Calculations on the point defect Pt_Pd in orthorhombic MgPdNiO4 [Imma] (1 out of 4) with DFT-HSE06 yield a substitution energy E_sub of -0.63 eV.
With DFT-HSE06, we obtain for rhombohedral Cd4HgSe2Te3 [R3m] an a of 4.526 Å, a lattice parameter c of 55.40 Å, a density ρ of 6.036 g/cm3, an average nearest-neighbor distance ⟨d_NN⟩ of 2.735 Å and a closest atom–atom distance of 2.661 Å.
With PBEsol+U, we obtain for Zn substituting for V in MgVO3 [Cmcm] (12.5% Zn) a net μ_spin per cell of 5 μ_B and a maximum local spin moment of 1.045 μ_B.
With DFT-HSE06, we obtain for trigonal TaNbW2Se8 [P3m1] a density of states within about 0.4 eV of the Fermi energy of 0.308 states/eV per atom.
Calculations on Pt substituting for Ir (site 2 of 2) in MoIr2 [Pnma] (1 in 16) with DFT-PBEsol yield a density of states within about 0.4 eV of the Fermi energy of 0.568 states/eV per atom.
Calculations on the point defect Si_Sb in hexagonal CsSnSb [P6_3mc] (1 out of 8) with DFT-r2SCAN yield an a of 4.489 Å, a lattice parameter c of 14.17 Å, an average nearest-neighbor distance at the 3-coordinate dopant site of 2.701 Å and a ΔV/V (per-atom volumes) of -1.830 %.
With r²SCAN+rVV10, we obtain for the point defect Mo_Ta in monoclinic Sr2ScTaO6 [C2/m] (1 out of 4) a net μ_spin per cell of 1 μ_B and a maximum local spin moment of 0.566 μ_B.
With vdW-DF-C09, we obtain for the point defect Ir_Rh (next to 1 Au and 6 La) in rhombohedral La6Rh2CoAu [R3] (1 out of 8) a density of states within about 0.4 eV of the Fermi energy of 0.858 states/eV per atom.